Formula	System	Functional	Remark	Result
non-crystalline InGaZnO4 formed by cooling at 3 kelvin per picosecond	O atom (bonded to 2 In, 1 Ga and 1 Zn; 3.27 Å from the defect) at an O vacancy holding one H (charge +1; as H on metal; the missing O was bonded to 1 In, 1 Ga and 1 Zn; nearest metals Zn at 1.8 Å, In at 2.0 Å, Ga at 2.5 Å, Ga at 3.3 Å and In at 3.7 Å)	LAK on r2SCAN geometries	such values missed their lab check; a learned potential made the glass	quadrupole coupling C_Q of ¹⁷O 1.31 MHz
a-GaZnO (Ga:Zn = 2:1)	O atom (bonded to 2 Ga and 1 Zn; 3.56 Å from the defect) at interstitial H (charge -1; as a hydroxyl; nearest metals Ga at 2.4 Å, Zn at 2.5 Å, Zn at 3.1 Å, Ga at 3.1 Å and Zn at 3.2 Å)	LAK on r2SCAN geometries	such values missed their lab check; a learned potential made the glass; it may ionize in a larger cell; metals trap two of the electrons	quadrupole coupling C_Q of ¹⁷O 4.82 MHz
a-GaZnO (Ga:Zn = 1:2)	O atom (bonded to 1 Ga and 3 Zn; 2.92 Å from the defect) at an O vacancy (charge 0; the missing O was bonded to 4 Zn; nearest metals Zn at 1.7 Å, Zn at 1.8 Å, Zn at 2.0 Å, Zn at 3.1 Å and Zn at 3.3 Å)	HSE06 on r2SCAN geometries	such values missed their lab check; a learned potential made the glass	quadrupole coupling C_Q of ¹⁷O 3.70 MHz
amorphous In-Zn oxide (In:Zn = 2:1)	O atom (bonded to 4 In; 2.59 Å from the defect) at an O vacancy holding two H (charge +2; as one H on metal and a hydroxyl; the missing O was bonded to 3 In and 1 Zn; nearest metals In at 2.1 Å, In at 2.1 Å, In at 2.6 Å, Zn at 2.9 Å and In at 3.2 Å)	r2SCAN meta-GGA	such values missed their lab check; a learned potential made the glass	quadrupole coupling C_Q of ¹⁷O -1.99 MHz; field-gradient asymmetry η 0.77
a-InGaO (In:Ga = 1:5)	O atom (bonded to 2 In and 1 Ga; 3.68 Å from the defect) at an O vacancy holding one H (charge -1; as H on metal; the missing O was bonded to 1 In and 2 Ga; nearest metals Ga at 1.8 Å, In at 2.1 Å, Ga at 2.1 Å, Ga at 3.4 Å and Ga at 3.6 Å)	HSE06 on r2SCAN geometries	such values missed their lab check; a learned potential made the glass; metals trap two of the electrons, and in HSE06 such forms are almost never as stable as charge +1	quadrupole coupling C_Q of ¹⁷O 5.74 MHz
amorphous 1:4:1 indium-gallium-zinc oxide	O atom (bonded to 3 Ga at 1.86 to 1.89 Å), defect-free, melt-quenched sample 4	r2SCAN with semicore states	such values missed their lab check; a learned potential made the glass	quadrupole coupling C_Q of ¹⁷O 5.78 MHz
amorphous 3:2:1 indium-gallium-zinc oxide	O atom (bonded to 2 In, 1 Ga and 1 Zn; 2.77 Å from the defect) at an O vacancy with one H 2.0 Å away (charge -1; as H on metal; the missing O was bonded to 3 In and 1 Ga; the metals nearest to the vacant site are Ga at 1.8 Å, In at 1.8 Å, In at 2.2 Å, In at 2.4 Å and Ga at 3.8 Å)	r2SCAN meta-GGA	such values missed their lab check; a learned potential made the glass; it may ionize in a larger cell; metals trap two of the electrons, and in HSE06 such forms are almost never as stable as charge +1	quadrupole coupling C_Q of ¹⁷O -2.46 MHz; field-gradient asymmetry η 0.27
amorphous Ga2O3	O atom (bonded to 3 Ga; 3.96 Å from the defect) at an O vacancy holding one H (charge +1; as H on metal; the missing O was bonded to 3 Ga; nearest metals Ga at 1.7 Å, Ga at 1.9 Å, Ga at 2.8 Å, Ga at 2.9 Å and Ga at 3.2 Å)	LAK on r2SCAN geometries	such values missed their lab check; a learned potential made the glass	quadrupole coupling C_Q of ¹⁷O 7.05 MHz
a-GaZnO (Ga:Zn = 5:1)	O atom (bonded to 3 Ga; to 4 Ga without the defect; 2.45 Å from the defect) at an O vacancy (charge 0; the missing O was bonded to 3 Ga; nearest metals Ga at 1.4 Å, Ga at 1.6 Å, Ga at 2.0 Å, Ga at 2.8 Å and Zn at 3.1 Å)	r2SCAN meta-GGA	such values missed their lab check; a learned potential made the glass	quadrupole coupling C_Q of ¹⁷O 4.69 MHz; field-gradient asymmetry η 0.53
amorphous 2:3:1 indium-gallium-zinc oxide	O atom (neighbours Ga at 1.98 Å (which has 4 O), In at 2.16 Å (6 O), In at 2.33 Å (5 O), In at 2.56 Å (6 O); 2.78 Å from the defect) at interstitial H (charge -1; as H on metal; nearest metals Ga at 1.7 Å, In at 2.2 Å, Ga at 2.8 Å, Zn at 2.9 Å and In at 3.0 Å)	HSE06 on r2SCAN geometries	such values missed their lab check; a learned potential made the glass; usually not the lowest form at this charge; includes a lasting rearrangement of the glass	quadrupole coupling C_Q of ¹⁷O 3.13 MHz; field-gradient asymmetry η 0.59
amorphous 1:2:1 indium-gallium-zinc oxide	O atom (bonded to 1 In and 2 Ga at 1.86 to 2.08 Å), defect-free, melt-quenched sample 6	r2SCAN with semicore states	such values missed their lab check; a learned potential made the glass	quadrupole coupling C_Q of ¹⁷O 4.75 MHz
a-GaZnO (Ga:Zn = 1:1)	O atom (bonded to 3 Ga; 2.37 Å from the defect) at an O vacancy holding one H (charge -1; as H on metal; the missing O was bonded to 2 Ga and 1 Zn; nearest metals Ga at 1.4 Å, Ga at 2.0 Å, Zn at 2.0 Å, Ga at 3.3 Å and Ga at 3.5 Å)	r2SCAN meta-GGA	such values missed their lab check; a learned potential made the glass; metals trap two of the electrons; includes a lasting rearrangement of the glass	quadrupole coupling C_Q of ¹⁷O 5.75 MHz; field-gradient asymmetry η 0.46
a-InGaO (In:Ga = 1:2)	O atom (bonded to 2 In and 2 Ga; to 2 In and 1 Ga without the defect; 3.20 Å from the defect) at an O vacancy (charge 0; the missing O was bonded to 2 In and 1 Ga; nearest metals Ga at 1.6 Å, In at 1.7 Å, In at 2.7 Å, In at 2.9 Å and Ga at 3.4 Å)	r2SCAN meta-GGA	such values missed their lab check; a learned potential made the glass	quadrupole coupling C_Q of ¹⁷O 2.64 MHz; field-gradient asymmetry η 0.55
amorphous 1:1:2 indium-gallium-zinc oxide	O atom (bonded to 2 In and 1 Ga; 3.75 Å from the defect) at an O vacancy with one H 4.3 Å away (charge -1; as H on metal; the missing O was bonded to 2 In and 2 Zn; the metals nearest to the vacant site are In at 1.7 Å, Zn at 1.9 Å, Zn at 2.0 Å, Zn at 2.6 Å and Zn at 3.3 Å)	LAK on r2SCAN geometries	such values missed their lab check; a learned potential made the glass; it may ionize in a larger cell; metals trap two of the electrons, and in HSE06 such forms are almost never as stable as charge +1; includes a lasting rearrangement of the glass	quadrupole coupling C_Q of ¹⁷O 3.29 MHz
a-InGaO (In:Ga = 1:1)	O atom (bonded to 3 In and 1 Ga at 2.08 to 2.26 Å), defect-free, melt-quenched sample 6	LAK on r2SCAN geometries	such values missed their lab check; a learned potential made the glass	quadrupole coupling C_Q of ¹⁷O -2.23 MHz
amorphous In-Zn oxide (In:Zn = 1:2)	O atom (bonded to 2 In and 1 Zn; 3.64 Å from the defect) at an O vacancy holding one H (charge +1; as H on metal; the missing O was bonded to 1 In and 3 Zn; nearest metals Zn at 1.9 Å, Zn at 2.0 Å, In at 2.3 Å, Zn at 2.6 Å and Zn at 3.4 Å)	LAK on r2SCAN geometries	such values missed their lab check; a learned potential made the glass	quadrupole coupling C_Q of ¹⁷O 4.04 MHz